Calculated properties

Calculations on Sn3Cu3Ag4Ni2 [P3m1] with DFT-LDA (remark: doubtful: it includes the strain energy of another functional's geometry) yield an energy of formation of 0.11 eV per atom. Calculations on SrCa3Ir2Ag2N2 [Pmma] with PET-MAD-S 1.6 (machine-learned potential) yield an energy of formation of -0.58 eV per atom. Calculations on Pt2Mo3 [P63/mmc] with SevenNet-0 (machine-learned potential) yield an energy of formation of 0.25 eV per atom. With DFT (r2SCAN), we obtain for In3SrBa2Si3H3 [R3] an energy of formation of -0.45 eV per atom. Calculations on Cs4SnPb3Br12 [I4/m] with hybrid DFT (HSE06) yield an energy of formation of -1.43 eV per atom. Calculations on Ru3Re [P63/mmc] with optB88-vdW (remark: doubtful: it includes the strain energy of another functional's geometry) yield an energy of formation of -0.06 eV per atom. Calculations on Ni3PtRu2Mn2 [C2/m] with PET-OMat-S (machine-learned potential) yield an energy of formation of 0.00 eV per atom. Calculations on EuAgTeF [P4/nmm] with DFT (r2SCAN) yield an energy of formation of -2.10 eV per atom. Calculations on Mn2SeTe [Pmmn] with SevenNet-l3i5 (machine-learned potential) (remark: not the ground state) yield an energy of formation of -0.22 eV per atom. With vdW-DF2, we obtain for PtSn2VS8 [P2/m] (remark: doubtful: it includes the strain energy of another functional's geometry) an energy of formation of -0.48 eV per atom. With DFT-LDA, we obtain for chromium disulfide (CrS2) [Fd-3m] (remark: doubtful: it includes the strain energy of another functional's geometry) an energy of formation of -0.61 eV per atom. With DFT (PBEsol), we obtain for AlCs2H5 [P4/mmm] an energy of formation of -0.28 eV per atom.